formula	system	theory	remark	frequency of the soft mode polarized along a [cm-1]	soft TO mode frequency for E ∥ b [cm-1]	frequency of the soft mode polarized along c [cm-1]	a-axis soft-mode contribution normalized to the a-axis ionic dielectric constant	fractional soft-mode contribution to ε_ion along b	fraction of the c-axis ionic permittivity due to the soft mode
oxygen-deficient Al-doped rutile TiO₂ (2 Ti-site Al and 1 O vacancy in 16 f.u.)	lowest arrangement found, (001) film at -2% biaxial strain, space group Fmm2, the ideal rutile cell's axes a ≤ b	r2SCAN+rVV10	this method missed its lab check; the rutile cell can't hold a distortion that may lower it; functionals disagree on whether it's polar; the cell is polar, so this may be a frozen ferroelectric's response; r2SCAN+rVV10 missed a lab check of how strain shifts anatase's soft mode; undoped rutile TiO2 comes out much too soft	92	92	56	0.28	0.28	0.56
superlattice of alternating (001) layers of anatase TiO₂ and ZrO₂	2/2 cation-layer repeat, stress σ = 0, SG P21/m, ideal anatase axes, a ≤ b	DFT (PBEsol)	the same calculation in r2SCAN+rVV10 missed its lab check	50	162	295	0.23	0.10	0.10
anatase TiO2 with 1 Be for Ti and 2 F for O in 16 formula units	lowest arrangement found, stress-free, space group P1, the ideal anatase cell's axes a ≤ b	r2SCAN+rVV10	this method missed its lab check; the cell is polar, so this may be a frozen ferroelectric's response	237	260	339	0.15	0.20	0.14
rutile TiO₂	(001) film biaxially strained by -2%, space group P42/mnm, indexed on the ideal rutile cell with a ≤ b	DFT-LDA	the same calculation in r2SCAN+rVV10 missed its lab check; r2SCAN+rVV10 missed a lab check of how strain shifts anatase's soft mode; undoped rutile TiO2 comes out much too soft	150	150	153	0.95	0.95	1
rutile TiO2 with 2 Al for Ti and 1 O vacancy in 8 formula units	lowest arrangement found, (110) film at 0% biaxial strain, space group Cm, the ideal rutile cell's axes a ≤ b	DFT (PBEsol)	the same calculation in r2SCAN+rVV10 missed its lab check; r2SCAN+rVV10 missed a lab check of how strain shifts anatase's soft mode; undoped rutile TiO2 comes out much too soft	264	264	129	0.17	0.17	0.42
rutile TiO2 with 2 Sc for Ti and 1 O vacancy in 8 formula units	lowest arrangement found, (101) film clamped to the lattice of RuO2, space group P1, the ideal rutile cell's axes	DFT-LDA	the same calculation in r2SCAN+rVV10 missed its lab check; r2SCAN+rVV10 missed a lab check of how strain shifts anatase's soft mode; undoped rutile TiO2 comes out much too soft	222	222	279	0.15	0.19	0.21
KTaO₃ perovskite	(001) film at 0% biaxial strain, space group Pm-3m, pseudocubic axes a ≤ b	DFT-LDA	the same calculation in r2SCAN+rVV10 missed its lab check; r2SCAN+rVV10 missed a lab check of how strain shifts anatase's soft mode; the soft mode is very sensitive to the pseudopotentials	102	102	104	0.94	0.94	0.94
perovskite SrHfO₃ containing 1 Sr vacancy and 2 interstitial H per 8 formula units	most stable configuration found, stress-free, Pm symmetry, pseudocubic setting (a ≤ b ≤ c)	DFT (PBEsol)	the same calculation in r2SCAN+rVV10 missed its lab check	81	174	214	0.15	0.17	0.14
SrHfO₃ perovskite	Pnma phase, no external stress, a ≤ b ≤ c in pseudocubic notation	DFT (PBEsol)	the same calculation in r2SCAN+rVV10 missed its lab check	123	132	132	0.26	0.11	0.11
rutile TiO₂ with 4 La_Ti and 2 V_O per 8-f.u. cell	lowest arrangement found, stress-free, space group Cc, the ideal rutile cell's axes a ≤ b	r2SCAN+rVV10	this method missed its lab check; the rutile cell is probably only metastable; the rutile cell is partly reconstructed; undoped rutile TiO2 comes out much too soft	123	123	142	0.15	0.15	0.20
Ruddlesden-Popper-type Sr₃Ti₂O₇	(001) epilayer, biaxial strain -0.5%, SG I4/mmm, ideal R-P axes, a ≤ b	DFT (PBEsol)	the same calculation in r2SCAN+rVV10 missed its lab check; r2SCAN+rVV10 missed a lab check of how strain shifts anatase's soft mode	96	96	189	0.11	0.11	0.36
rutile TiO₂	(110) film strained 50% of the way to the lattice of IrO2, space group Cmm2, the ideal rutile cell's axes a ≤ b	DFT (PBEsol)	the same calculation in r2SCAN+rVV10 missed its lab check; the cell is polar, so this may be a frozen ferroelectric's response; r2SCAN+rVV10 missed a lab check of how strain shifts anatase's soft mode; undoped rutile TiO2 comes out much too soft	146	146	195	0.53	0.53	0.96
a (001) superlattice of rutile TiO2 and ZrO2	1 and 3 cation planes in turn, stress-free, space group Cmmm, the ideal rutile cell's axes a ≤ b	DFT (PBEsol)	the same calculation in r2SCAN+rVV10 missed its lab check; undoped rutile TiO2 comes out much too soft	152	152	92	0.39	0.39	0.47
perovskite SrTiO3 with 1 Zr for Ti in 4 formula units	(111) film clamped to the lattice of SrRuO3, space group P1, pseudocubic axes a ≤ b ≤ c	r2SCAN+rVV10	this method missed its lab check; for one orientation of the dopants; the cell is polar, so this may be a frozen ferroelectric's response; r2SCAN+rVV10 missed a lab check of how strain shifts anatase's soft mode; omits the quantum motion that keeps real SrTiO3 non-polar	43	74	164	0.23	0.75	0.18
4-formula-unit perovskite SrTiO₃ cell containing 1 Ti in place of Sr and 1 vacant Sr site	most stable configuration found, fully relaxed, P1 symmetry, pseudocubic a ≤ b ≤ c	r2SCAN+rVV10	this method missed its lab check; omits the quantum motion that keeps real SrTiO3 non-polar	319	298	354	0.21	0.28	0.11
rutile TiO2 with 2 Sc for Ti and 1 W for Ti in 8 formula units	lowest arrangement found, stress-free, space group Imm2, the ideal rutile cell's axes a ≤ b	DFT-LDA	the same calculation in r2SCAN+rVV10 missed its lab check; the cell is polar, so this may be a frozen ferroelectric's response; undoped rutile TiO2 comes out much too soft	129	129	106	0.14	0.14	0.18
Sr-doped, O-deficient anatase TiO₂ (2 Sr_Ti + 2 V_O in 8 f.u.)	space group P1̄, lowest-energy configuration sampled, fully relaxed at zero pressure, a ≤ b in the parent anatase frame	DFT (PBEsol)	the same calculation in r2SCAN+rVV10 missed its lab check; the anatase cell is probably only metastable; the anatase cell is partly reconstructed	226	103	226	0.12	0.10	0.12
rock-salt MgO with 2 Be for Mg in 16 formula units	one quasi-random cell, (001) film at -1% biaxial strain, space group P1, pseudocubic axes a ≤ b	DFT-LDA	the same calculation in r2SCAN+rVV10 missed its lab check; r2SCAN+rVV10 missed a lab check of how strain shifts anatase's soft mode	473	395	416	0.11	0.24	0.11
rutile-phase TiO₂ with 1 substitutional Hf on the Ti sublattice per 8-formula-unit supercell	(110) film biaxially strained by 0%, space group C2/m, indexed on the ideal rutile cell with a ≤ b	DFT (PBEsol)	the same calculation in r2SCAN+rVV10 missed its lab check; for one orientation of the dopants; r2SCAN+rVV10 missed a lab check of how strain shifts anatase's soft mode; undoped rutile TiO2 comes out much too soft	43	43	68	0.20	0.20	0.62
CaTiO₃ perovskite	(001) layer, -3% equibiaxial strain, Pm space group, pc axes a ≤ b	DFT (PBEsol)	the same calculation in r2SCAN+rVV10 missed its lab check; the cell is polar, so this may be a frozen ferroelectric's response; r2SCAN+rVV10 missed a lab check of how strain shifts anatase's soft mode	149	153	130	0.10	0.19	0.27
anatase TiO2 with 1 Be for Ti and 2 Sb for Ti in 8 formula units	lowest arrangement found, stress-free, space group P1, the ideal anatase cell's axes a ≤ b	r2SCAN+rVV10	this method missed its lab check	295	125	267	0.22	0.25	0.11
Sr-alloyed rock-salt MgO containing 4 Sr in place of Mg per 16 formula units	one quasirandom supercell, relaxed to zero stress, Cm, pseudocubic axes chosen so that a ≤ b ≤ c	DFT (PBEsol)	the same calculation in r2SCAN+rVV10 missed its lab check; the cell is polar, so this may be a frozen ferroelectric's response; its symmetry isn't settled	20	20	96	0.89	0.89	0.35
(Sc + Mo)-doped rutile TiO₂ (8-f.u. cell, Ti sites substituted with 2 Sc and 1 Mo)	energetically preferred among the configurations studied, free of stress, space group No. 44 (Imm2), a ≤ b (ideal rutile host axes)	DFT-LDA	the same calculation in r2SCAN+rVV10 missed its lab check; the cell is polar, so this may be a frozen ferroelectric's response; undoped rutile TiO2 comes out much too soft	99	99	99	0.17	0.17	0.23
Ruddlesden-Popper-type Sr₅Ti₄O₁₃	(001) film clamped to the lattice of SrRuO3, space group C2/c, the ideal Ruddlesden-Popper cell's axes a ≤ b	DFT-LDA	the same calculation in r2SCAN+rVV10 missed its lab check; functionals disagree on whether it's polar; r2SCAN+rVV10 missed a lab check of how strain shifts anatase's soft mode	48	48	175	0.37	0.37	0.13